Computed values

According to hybrid DFT (HSE06), Ti2Al3Pt3 (space group R-3m, no. 166) has a theoretical band gap of 0.00 eV. At the DFT (r2SCAN) level, V4CdO10 (space group Amm2) (-0.75% uniaxial strain along [001]) shows a longest Cd bond length in the first coordination shell of 2.209 angstrom and a mean ε_trans of 0.098 %. At the DFT (r2SCAN) level, Ca2OsBiO6 (space group R-3, no. 148) (-3% (0001) biaxial strain, out-of-plane dimension fixed) shows a strong-absorption onset (α = 10 μm⁻¹) of 1.690 eV, a reflectivity R(λ = 589 nm) of 20.09 %, a refractive index at a wavelength of 589 nm of 2.425, an imaginary part of the refractive index at 589 nm of 0.639, a refractive index at a wavelength of 193 nm of 2.058 and an imaginary part of the refractive index at 193 nm of 1.283. According to TASK, CrAl (space group I41/amd, no. 141) has a D(E) averaged from about 0.2 eV below to about 0.2 eV above EF of 0.509 states/eV per atom, a spin polarization near EF of -25.32 % and a largest atomic spin magnetic moment of 3.264 Bohr magnetons. At the HSE06+D3(BJ) level, HfNbPtS6 (space group P3m1, no. 156) (-4.5% (0001) biaxial strain, out-of-plane dimension fixed) shows a D(E) averaged from about 0.2 eV below to about 0.2 eV above EF of 0.172 states/eV per atom. At the hybrid DFT (HSE06) level, Pd5NiGe4 (space group Pm, no. 6) shows a D(E) averaged from about 0.2 eV below to about 0.2 eV above EF of 0.145 states/eV per atom. According to DD-RSH-CAM, MgGa2SnN4 (space group Pmm2, no. 25) has a theoretical lowest direct bandgap of 1.878 eV. According to hybrid DFT (HSE06), SiSeO (space group P31, no. 144) has a theoretical lowest direct bandgap of 4.312 eV and a harmonic mean of the directional hole effective masses of 0.921 mₑ.